{"formula": "β-ZrF4(-111) surface", "case": "ligand transfer F* + SnCl4 → Cl* + SnFCl3, which hands Cl to a top Zr atom (originally bonded to 6 F), 1.80 nm² cell", "xc": "r2SCAN+rVV10", "zero-point energy correction to the pre-reaction adsorption energy [eV]": 0.01, "ΔZPE of reaction (separated reactants → separated products) [eV]": 0.00}
{"formula": "Si(111), with one F on each top Si atom", "case": "etch step (*Si)2SiF2 + Br(g) → (*Si)SiBrF2 + *Si• (Br• breaking the Si-Si back bond; once the site has reacted with 1 F2), 1.15 nm² cell", "xc": "r2SCAN+rVV10", "remark": "an adsorbed atom starts beneath the surface; without the halogen atom's spin-orbit coupling", "zero-point energy correction to the pre-reaction adsorption energy [eV]": 0}
{"formula": "diamond(111), with one H on each top C atom", "case": "etch step (*C)3CH + F(g) → (*C)3C• + HF(g) (F• taking H), 0.88 nm² cell", "xc": "r2SCAN+rVV10", "remark": "its electronic state is in doubt; the gas has taken charge in one state, which semilocal DFT tends to put too low", "zero-point energy correction to the pre-reaction adsorption energy [eV]": 0.01}
{"formula": "5-coordinated surface site of ScF3 (100)", "case": "ligand transfer F* + Al(C2H5)3 → C2H5* + AlF(C2H5)2, which hands C2H5 to a top Sc atom (originally bonded to 5 F), 1.62 nm² cell", "xc": "r2SCAN+rVV10", "zero-point energy correction to the pre-reaction adsorption energy [eV]": 0.02}
{"formula": "β-Si3N4(0001) slab with 6.0 NH2 and 6.0 NH surface sites per nm²", "case": "reaction N-TaCl4* + N2H4 → N-TaCl3(NHNH2)* + HCl (co-reactant's ligand exchange; following N-H* + TaCl5 → N-TaCl4* + HCl; the grafted Ta is bonded to one N of the surface; one surface proton has also moved), 1.50 nm² cell", "xc": "r2SCAN+rVV10", "ZPE correction to E_ads (before reaction) [eV]": 0.09}
{"formula": "uncovered In0.5Ga0.5As (110) crystal face", "case": "etch step *InF + HF(g) → *InF-F + H (on 1 As) (HF splitting its H-F bond; once the site has reacted with 1 HF), 1.46 nm² cell", "xc": "r2SCAN+rVV10", "remark": "the alloy is an ordered stand-in", "ZPE correction to E_ads (before reaction) [eV]": 0.04}
{"formula": "(101) surface of α-cristobalite SiO2 with 4.9 Q³ silanols per nm²", "case": "reaction O-Al(iBu)2* + H2O → O-Al(iBu)(OH)* + isobutane (co-reactant's ligand exchange; following O-H* + Al(iBu)3 → O-Al(iBu)2* + isobutane; the grafted Al is bonded to one O and one OH of the surface), 1.63 nm² cell", "xc": "r2SCAN+rVV10", "remark": "includes a rearrangement of the surface", "ZPE correction to E_ads (before reaction) [eV]": 0.10}
{"formula": "hydroxylated hexagonal La2O3(0001), with 10.0 OH per nm²", "case": "reaction OH* + aniline → NHPh* + H2O (surface group's replacement), 1.20 nm² cell", "xc": "r2SCAN+rVV10", "remark": "a more strongly bound state lies off this path", "ΔZPE_ads before reaction [eV]": 0.05}
{"formula": "clean alpha-Al2O3 (0001)", "case": "etch step *AlBr + *O + HBr(g) → *AlBr-Br + *O-H (HBr splitting its H-Br bond; once the site has reacted with 1 HBr), 1.37 nm² cell", "xc": "r2SCAN+rVV10", "ZPE correction to E_ads (before reaction) [eV]": 0.03}
{"formula": "CoCl2(10-14)", "case": "ligand transfer Cl* + H(Me2amd) → Me2amd* + HCl (Me2amd = N,N'-dimethylacetamidinate), which hands Me2amd to a top Co atom (originally bonded to 5 Cl), 1.49 nm² cell", "xc": "r2SCAN+rVV10", "zero-point energy correction to the pre-reaction adsorption energy [eV]": 0.06}
{"formula": "bare monoclinic ZrO2(-111)", "case": "reaction InMe3 → InMe2* + Me* (dissociative adsorption), 1.33 nm² cell", "xc": "r2SCAN+rVV10", "ZPE correction to E_ads (before reaction) [eV]": 0.00, "ZPE correction to the reaction energy, separated reactants to product [eV]": -0.01}
{"formula": "bare Cu(111) surface", "case": "reaction Si2H6 → SiH3* + SiH3* (dissociative adsorption), 0.88 nm² cell", "xc": "r2SCAN+rVV10", "ΔZPE_ads before reaction [eV]": -0.04, "ZPE correction to the reaction energy, separated reactants → product [eV]": -0.07}